Calculated properties

| compound | symmetry | system | functional | remark | result |
|---|---|---|---|---|---|
| gaseous GeMe2I | - | name: iododimethylgermanium | binary-encounter-Bethe (BEB) theory on Hartree-Fock orbitals with an ωB97M-V threshold | this method missed its lab check | peak total electron-impact ionisation cross-section 14.8 Å² |
| Zn+Mo co-substituted ZrO2 with the tetragonal P42/nmc structure (cation-site fractions: 3.12% Zn, 3.12% Mo) | - | stress-free, one quasi-random Zr30ZnMoO64 cell | r2SCAN+rVV10 | this method missed its lab check | energy difference from the polar Pca2_1 phase, E − E(Pca2_1) 6.1 meV per formula unit |
| SiF4* → SiF3* + F* step on IrSi(011) with Si termination, axes b < a < c, and 5.1 Cl per nm² preadsorbed | - | 1.57 nm² cell | RPBE//rev-vdW-DF2 | the layer rearranges into a higher form than its reference, and a lower one may exist | transition-state energy relative to the separately adsorbed products 1.22 eV; saddle-point energy with respect to the gaseous reactant 2.48 eV; ETS(covered) − ETS(clean), both relative to the gas phase 1.47 eV |
| corundum (aluminium oxide) | - | nearest-neighbor La_Al–V_O pair, in its lowest form at each charge | DD-r2SCAN | not checked against measurements | minimum principal component of the elastic dipole tensor for q = 0 (positive = expansive) 15.3 eV; middle principal value of the elastic dipole tensor Pij at q = 0 (positive = expands the crystal) 29.6 eV; largest eigenvalue of the defect force-dipole tensor at charge 0 (positive when the defect expands the lattice) 30.1 eV |
| diffusive transport of rhenium in the bulk of molybdenum | - | - | RPBE | the same calculation in r2SCAN missed its lab check | Re_Mo–V_Mo pair migration barrier 1.44 eV |
| amorphous InGaZnO_x (In/Ga/Zn molar ratio 1/2/1) | - | O atom (bonded to 2 In and 2 Ga; 3.75 Å from the defect) at an O vacancy (charge +2; the missing O was bonded to 1 In and 3 Ga; nearest metals In at 2.0 Å, Ga at 2.3 Å, Ga at 2.3 Å, Ga at 2.6 Å and Ga at 3.4 Å) | r²SCAN | not checked against measurements; a learned potential made the glass; includes a lasting rearrangement of the glass; without the cell's charged background, about 0.2 eV higher per unit of positive charge; with the core hole its sign may differ | initial-state O 1s core-level binding energy shift relative to the O average in the defect-free film -0.17 eV; change in the atom's initial-state O 1s binding energy on introducing the defect 0.25 eV |
| wurtzite AlN | P63mc | Ga on Al's site next to interstitial N, charge -3, C1 but nearly Cs symmetry, atom: the defect's N, with 5 Al as neighbours | r²SCAN | - | Einstein wavenumber ν̃_E in the stiffest direction with the remaining atoms held fixed 805 cm^-1; Einstein wavenumber along the intermediate principal axis (all other atoms fixed) 616 cm^-1; lowest vibrational wavenumber from the single-atom partial Hessian (all other atoms frozen) 588 cm^-1 |
| non-crystalline Ga2O3 | - | Ga atom (neighbours O at 1.83, 1.94, 2.03 and 2.06 Å; H at 1.62 Å; nearest metal Ga at 3.06 Å; 1.62 Å from the defect) at an O vacancy holding two H (charge 0; as two H on metals; the missing O was bonded to 3 Ga; nearest metals Ga at 1.6 Å, Ga at 2.0 Å, Ga at 2.1 Å, Ga at 3.0 Å and Ga at 3.6 Å) | r2SCAN ΔSCF | not checked against measurements; a learned potential made the glass | XPS chemical shift ΔEb of the Ga 2p level relative to its mean in the defect-free film -0.21 eV |
| H elimination from adsorbed Ni(CH2CHCH2)2 to adsorbed Ni(CH2CHCH2)(CH2CHCH) on Si-terminated NiSi2(111) already carrying 7.8 H/nm² | - | 1.15 nm² cell | harmonic transition-state theory on r2SCAN+rVV10//rev-vdW-DF2 | the same calculation in rev-vdW-DF2 missed its lab check on clean surfaces' barriers; the layer rearranges into a higher form than its reference, and a lower one may exist; the barrier may be too high, as the path starts above the reactants' lowest state; may be too fast, as any rise to the separated fragments isn't counted | base-10 logarithm of the forward reaction rate constant in s⁻¹ at 200 °C -3.8; base-10 logarithm of the forward reaction rate constant in s⁻¹ at 300 °C -0.9; base-10 logarithm of the forward reaction rate constant in s⁻¹ at 400 °C 1.1 |
| Nb at the Σ5 (210)[001] symmetric tilt grain boundary in fcc Ir | - | substituting for Ir 2.8 Å from the boundary plane, one solute atom per 0.83 nm² | r²SCAN | this method missed its lab check | E_seg relative to a substitutional site in bulk Ir (negative if bound) -0.18 eV |
| adsorbate-free Pd (111) facet | - | surface Pd atom (bonded to H and 9 Pd; level with the adsorbate-free surface's top heavy atom; one of 3 alike) beside the adsorbed product of the step H2O → OH* + H* (H2O dissociates at a bond to H), coverage 0.95 per nm² | PBEsol ΔSCF on r2SCAN+rVV10 geometries | the product may have lower forms | Pd 3d5/2 binding energy (referenced to the Fermi level, calibrated to one measured line) 335.01 eV; Pd 3d5/2 binding energy shift relative to the substrate peak -0.07 eV |
| gaseous ScHCl2 | - | name: dichlorohydridoscandium | G0W0@ωB97X-D3(BJ)//ωB97X-D3(BJ) | not checked against measurements | binding energy of the occupied level numbered 1 from the HOMO, degenerate sets counted once 10.9 eV; binding energy of the occupied level numbered 2 from the HOMO, degenerate sets counted once 12.1 eV; binding energy of the occupied level numbered 3 from the HOMO, degenerate sets counted once 12.3 eV; binding energy of the occupied level numbered 4 from the HOMO, degenerate sets counted once 12.7 eV; binding energy of the occupied level numbered 5 from the HOMO, degenerate sets counted once 13.3 eV; binding energy of the occupied level numbered 6 from the HOMO, degenerate sets counted once 24.4 eV |
| rutile tin(IV) oxide | P42/mnm | Si_Sn defect, charge 0, D2h symmetry, local vibrational mode: the 3rd highest of 3, in a phonon gap | r²SCAN | may lie within the host's longitudinal optical band | fraction of the mode's kinetic energy localized on the defect's Si atom 0.40; proportion of the vibrational mode's kinetic energy carried by an O neighbour 1.88 Å away from the Si of the defect (greater share of 2 such neighbours) 0.07; kinetic energy distribution (KED) fraction for the more weakly contributing of 2 O atoms located 1.88 Å from the defect Si 0.07; kinetic energy distribution (KED) fraction for the most strongly contributing of 4 O atoms located 1.85 Å from the defect Si 0.04; KE(O)/KE(mode) for O at 1.85 Å from defect Si (2nd highest ratio of 4 such atoms) 0.04; fractional contribution to the mode's kinetic energy from the 3rd largest contributor of 4 oxygen atoms 1.85 Å from the defect's silicon 0.04 |
| diffusion of the pair of substitutional Ag and a vacancy on Ru sites along the Σ3 (112)[1-10] symmetric tilt grain boundary in CsCl-type RuAl | - | - | r²SCAN | not checked against measurements | Em along [1-10] 2.53 eV |
| bare Co(0001) | - | band of the skeletal bend at C bonded to two C, Co and N (mixed with the skeletal bend at CH bonded to two C and Co; the 2nd highest in wavenumber of 3 such; one mode per cell) at the reacting site after the step aniline → NHPh* + H* (aniline dissociates at a bond to H), 0.8 nm² cell | r2SCAN+rVV10 | the product may have lower forms | relative weight of the specified vibration in the band 26 % |
| gaseous WO(OMe) | - | name: methoxooxotungsten | G0W0@ωB97X-D3(BJ)//ωB97X-D3(BJ) | not checked against measurements | binding energy of the occupied level numbered 13 from the HOMO, degenerate sets counted once 31.1 eV |
| S replacing Ti at the N-terminated TiN(111)/C54 TiSi2(001) coincidence interface | - | one solute atom per 1.38 nm², matched at 7:19 surface cells, rotated by 4.2°, TiN strained by -3.1% and -3.6%, with a the shortest axis and c the longest | RPBE | the same calculation in r2SCAN missed its lab check; an idealized interface, with no sites tried inside the TiN; may depend strongly on the coverage; the host has moments that may be an artifact; the conductor would break within itself first; the fracture surfaces are metastable | free-surface minus interface segregation energy per solute atom (Rice-Wang, negative = embrittling), with the solute on the TiSi2 fracture surface -3.60 eV |
| α-cristobalite SiO2(101) with 4.9 single silanols per nm² | - | reaction O-GaMe2* + OH → O-GaMe(CH2)* + H2O (hydrogen abstraction by a radical; following O-H* + GaMe3 → O-GaMe2* + CH4; the grafted Ga is bonded to one O and one OH of the surface), 1.63 nm² cell | transition-state theory on r2SCAN+rVV10 | not checked against measurements; a lower path may exist; depends by tenths of an eV on whether the radical is hydrogen-bonded; depends on whether the radical takes a hydrogen bond; the saddle may be that of another motion | log10(kf/s⁻¹) at 100 °C starting from the adsorbed pre-reaction complex 9.3; log10(kf/s⁻¹) at 200 °C starting from the adsorbed pre-reaction complex 10.3; log10(kf/s⁻¹) at 300 °C starting from the adsorbed pre-reaction complex 11.0; log10(kf/s⁻¹) at 400 °C starting from the adsorbed pre-reaction complex 11.5 |
| the reaction N2O* → N2* + O* on Rh(111) precovered with 6.0 Cl per nm² | - | 1.01 nm² cell | optB88-vdW//rev-vdW-DF2 | the same calculation in rev-vdW-DF2 missed its lab check on clean surfaces' barriers | ETS − EIS, with the adsorbed reactant as initial state 0.44 eV; transition-state energy relative to the separately adsorbed products 2.57 eV; saddle-point energy with respect to the gaseous reactant -0.14 eV; ETS(covered) − ETS(clean), both relative to the gas phase 0.34 eV |
| cleavage of the Si–O bond in Si(OSiH3)2(CH3)-OSiH3, a molecular model of low-k organosilicate glass, by aqueous HF + H3O⁺ | - | 3 further explicit waters, etchant at 1 mol/L, its parts already together, associative path | PBE0-D3(BJ)/SMD//B3LYP-D4 | this method missed its lab check | Gibbs free energy of the reactant complex relative to the separated reactants at 25 °C 27.7 kJ/mol; ΔG‡(TS1) relative to separated reactants (Si–F formation + 2 H transfers, 25 °C) 90.3 kJ/mol; ΔG for forming the first intermediate, an adduct, from the separate reactants at 25 °C 88.7 kJ/mol; Gibbs free energy of the second intermediate (adduct) relative to the separated reactants at 25 °C 64.7 kJ/mol; ΔG(separated reactants → product complex) at 25 °C 24.2 kJ/mol |
| vapor-phase ligand metathesis of IrCl3 with SiH(CH3)3 giving IrHCl2 and SiCl(CH3)3 | - | - | PBE0-D3(BJ)//ωB97X-D3(BJ) | not checked against measurements; strong spin-orbit coupling is left out | ΔH_rxn at 298 K -136.4 kJ/mol |
| silicon (100) surface (2×1) whose dimers each carry one hydrogen atom and one OH group, with all the groups on the same side of the row | - | C atom (in a molecule with no bond to the surface; bonded to 2 H, N and C) of intact adsorbed BuNH2, coverage 0.85 per nm² | r2SCAN ΔSCF on r2SCAN+rVV10 geometries | the surface is metastable, as it has a lower form | C 1s core ionization energy (relative to the vacuum level of the surface with no adsorbate, calibrated using one experimental peak) 290.43 eV |
| surface reaction H2O* + F* → HF* + OH* on an Al/Cu-terminated η2-CuAl(001) slab in the b < c < a axis setting | - | - | rev-vdW-DF2 | not checked against measurements | energy change of the surface reaction, each species adsorbed on its own 0.82 eV |
| h-boron nitride | P63/mmc | nearest-neighbor B_N–O_N pair, at the measured lattice, charge +1, atom: N with 3 B at 1.41 to 1.47 Å, 2.5 Å from the defect | HSE06 ΔSCF on r2SCAN geometries | such values missed their lab check | binding-energy shift of the N 1s photoemission peak from its position in the defect-free material 1.37 eV |